Computed values

- ZrNbRuN₃ (P6₃22): HISS calculated energy band gap 0.00 eV
- Cu₂AlBS₄ (I4̄), -0.8% (001) biaxial strain: DFT-HSE06 calculated energy band gap 3.07 eV
- AsOF (P1̄), at 4 GPa: v2-sregTM calculated energy band gap 4.09 eV
- Sc₂SiO₅ (I4₁/amd): DFT-HSE06 calculated energy band gap 4.52 eV
- LiLaTe₂ (P3m1), using the LiYTe₂ cell parameters: DD-r2SCANH calculated energy band gap 2.01 eV
- orthorhombic BaSi₂: DFT-HSE06 calculated energy band gap 1.32 eV; vs experimental value: band gap = 1.3 eV
- ordered Ge₀.₂₅Si₀.₇₅ (P6̄m2): DFT (LDA) calculated energy band gap 0.22 eV
- Ba₂ZnAl₇ (P4̄m2): DFT-r2SCAN calculated energy band gap 0.00 eV
- La3Tl3S3TeSe2 (Cm), +3.6% shear strain between [100] and [010]: DD-r2SCANH calculated energy band gap 2.70 eV
- SrGaAlTeSe₃ (Aem2): HISS calculated energy band gap 2.69 eV
- D022 NbPd₃ (I4/mmm), shear strain of +1.8% between the [110] and [001] directions: optB86b-vdW calculated energy band gap 0.00 eV
- stannite-type Cu₂HgGeS₄, uniaxial ε_[110] = -2.25%, ε⊥ = 0: DFT-HSE06 calculated energy band gap 1.26 eV; vs experimental value: unstrained Cu2HgGeS4 (high-temperature orthorhombic, Pmn21): band gap = 1.6 eV
- Ti₂Pt₂GeSi (R3m): evGW0@r2SCAN calculated energy band gap 1.46 eV
- IrAu₃ (I4/mmm), using the IrPt₃ cell parameters: DFT-r2SCAN calculated energy band gap 0.00 eV
- CrAsS4 (C2/m): rVV10 calculated energy band gap 0.00 eV
- InAl₂NAs₂ (Imm2), using the InAl₂NP₂ cell parameters: DFT-r2SCAN calculated energy band gap 0.66 eV
- ScAl₄P₅ (I4̄): B1WC calculated energy band gap 2.58 eV
- SrCa4S5 (C2/m): DFT-HSE06 calculated energy band gap 3.42 eV
- NiAgCu₂ (P4mm): DFT-HSE06 calculated energy band gap 0.00 eV
- CuZn₂AlS₄ (I4̄2m): MN15 calculated energy band gap 4.79 eV
- InGa₅NPAs₄ (Pmm2): optB88-vdW calculated energy band gap 0.00 eV
- In₆N₃PAs₂ (P31m), at 6 GPa: DFT-HSE06 calculated energy band gap 0.00 eV
- LaCoH6 (R-3m): r2SCAN0 calculated energy band gap 4.21 eV
- FeRhSi2 (P4/mmm): DFT-r2SCAN calculated energy band gap 0.00 eV